HSE06 predicts that Zn replacing Sb (Zn_{Sb}) in a sheet of SbBO3 (sublattice concentration 1/6) has a theoretical largest spacing between adjacent energy levels near the Fermi level of 3.277 eV, a theoretical energy separation between the highest filled and lowest empty states of 0.972 eV, a M_tot per cell of 1 μ_B and a maximum local spin moment of 0.189 μ_B.